GaSb (R-3m)
functional: GGA-PBEsol
C44: 26.38 GPa
isotropic Poisson ratio (VRH): 0.259
Vickers hardness (empirical model): 4.329 GPa
polycrystalline P-wave velocity: 3.995 km s⁻¹
polycrystalline shear wave velocity: 2.280 km s⁻¹
Debye temperature from elastic constants: 246.0 K
observed: GaSb (F-43m): microindentation hardness 4.48 GPa, longitudinal speed of sound 4.26 km/s (298 K), transverse speed of sound 2.52 km/s, Debye temperature 266 K (referred to 0 K); GaSb (zincblende, F-43m): Poisson's ratio 0.31

GaB2AsSb2 (P3m1)
functional: MACE-MPA-0 (machine-learned potential)
remark: doubtful: it relaxed to a cell whose proportions differ from the given one's by over 8%
C44: 25.47 GPa